DFT results

ZrNi2 (Fd-3m) | PBE | bulk modulus 167 GPa
kesterite-type Cu<sub>2</sub>ZnGeTe<sub>4</sub> | HSEsol | calculated minimum vertical gap between the valence and conduction bands 0.85 eV | density ρ 6.07 g/cm^3 | E<sub>hull</sub> (compound itself excluded from the hull) -9 meV/atom [experimental value: Cu2ZnGeTe4 (stannite, I-42m): density = 6.067 g/cm³ (300 K, X-ray)]